First-principles data

scalar-relativistic r2SCAN gives an isolated pair of neutral Si and Re atoms (lowest electronic state found) an energy of the second-lowest electron configuration found relative to the lowest at r = 1.3 Å of 0.10 eV, an energy of the second-lowest electron configuration found relative to the lowest at r = 1.4 Å of 0.21 eV and an energy of the second-lowest electron configuration found relative to the lowest at r = 1.5 Å of 0.70 eV. harmonic transition-state theory on RPBE//rev-vdW-DF2 gives SiH3Cl* → SiH2Cl* + H* on the Si-terminated NiSi2(111) surface a log10 of the reverse rate constant in s⁻¹ at 300 °C, per site at unit coverages of 2.0 and a log10 of the probability of reaction per surface impingement from the gas at 300 °C of -9.8. r2SCAN+rVV10 predicts that an individual Ru atom on the (111) surface of Ag (unreacted with the surface) (remark: this method missed its lab check) has a binding energy relative to the free atom (positive = bound) of 2.68 eV. RPBE gives a single nickel adatom on one pseudomorphic layer of Ni on Cu(111) (remark: the same calculation in r2SCAN+rVV10 missed its lab check on metal adatoms; the added element's arrangement is assumed) an Eb of the adatom relative to the free atom (negative = bound) of -3.225 eV.